Simulation summary

compound, symmetry, case, functional, remark, E_surf [J m-2], experimental value
hexagonal ordered KCd0.5Zn0.5Bi, "P-6m2, No. 187", "(11-20) facet, slab thickness = 9.6 Å", PET-OMAD-S+D3(BJ) (machine-learned potential), -, 0.59, -
tetragonal double perovskite Sr2GaSbO6, -, "(100) facet, slab thickness = 5.5 Å", r2SCAN+D3(BJ), doubtful: it includes the strain energy of another functional's geometry, 1.35, -
monoclinic ordered Sc0.6In0.4N, "C2/m, No. 12", "(100) facet, slab thickness = 18.6 Å", LDA, doubtful: it includes the strain energy of another functional's geometry, 3.21, -
tetragonal BaCdPF, "P4/nmm, No. 129", "(100) facet, slab thickness = 6.6 Å", r²SCAN, -, 0.76, -
cubic CdSe, "F-43m, No. 216", "(110) facet, slab thickness = 10.8 Å", PET-MAD-S 1.6 (machine-learned potential), -, 0.37, -
MnZn, Pm-3m, "(110) surface, 6.2 Å film", GGA-PBE, doubtful: it includes the strain energy of another functional's geometry, 1.52, -
tetragonal ordered Mg0.5Zn0.5O, "I41/amd, No. 141", "(001) facet, slab thickness = 10.6 Å", GGA-PBEsol, -, 0.86, -
tetragonal CuO, "P42/mmc, No. 131", "(101) facet, slab thickness = 10.1 Å", MACE-MPA-0 (machine-learned potential), -, 0.54, -
TiAl3-type VPd3, -, "(100) facet, slab thickness = 3.8 Å", WC, -, 2.15, -
trigonal LiInTe2, "P3m1, No. 156", "(11-20) facet, slab thickness = 4.5 Å", GGA-PBEsol, -, 0.23, -
tetragonal HfO2, "P42/nmc, No. 137", "(100) facet, slab thickness = 10.7 Å", r²SCAN, doubtful: it includes the strain energy of another functional's geometry, 1.35, -
rock-salt CdO, -, "(110) facet, slab thickness = 10.0 Å", revPBE, doubtful: it includes the strain energy of another functional's geometry, 0.95, "CdO (Fm-3m): mean surface energy = 0.5 J/m² (rough surface enthalpy from heat of dissolution of powder, heat of solution calorimetry)"
GeO2, C2/m, "(001) surface, 6.4 Å film", r2SCAN+D3(BJ), doubtful: it includes the strain energy of another functional's geometry, 0.69, -
rhombohedral SrZrBi2, "R-3m, No. 166", "(11-20) facet, slab thickness = 6.5 Å", PET-OMat-S (machine-learned potential), -, 0.61, -
β-Sn, I41/amd, "(110) surface, 10.5 Å film", r²SCAN, doubtful: it includes the strain energy of another functional's geometry, 0.54, Sn (I41/amd): mean surface energy = 0.68 J/m² (solid at melting point)
orthorhombic ordered Sn0.5Si0.5O2, "Pmn21, No. 31", "(100) facet, slab thickness = 4.4 Å", r²SCAN, -, 1.81, -